Compound, System, Functional, Remark, Titanium 2p3/2 electron binding energy below the Fermi level after calibration against a single experimental peak [eV]
bare TiN(100), "surface Ti atom (bonded to 5 N, and to F of the adsorbate; 0.1 Å below the adsorbate-free surface's top heavy atom; one of 4 alike) beside intact adsorbed SiF4, coverage 0.86 per nm²", PBEsol ΔSCF on r2SCAN+rVV10 geometries, "its lab check passed, but had no case like this; its calibration, in a metal, may not carry over", 454.81
clean (001)-oriented C54 TiSi₂ surface, "surface Ti atom (bonded to 8 Si, and to F of the adsorbate; 0.1 Å above the adsorbate-free surface's top heavy atom; one of 3 alike) beside reacted SF6 (split into F3S (on Si) and 3 × F (on Ti)), surface concentration Γ = 0.64 nm⁻²", r2SCAN ΔSCF on r2SCAN+rVV10 geometries, "its lab check passed, but had no case like this; the thin slab distorts; the surface is metastable, as it has a lower form; its calibration, in a metal, may not carry over; other products may be lower", 454.47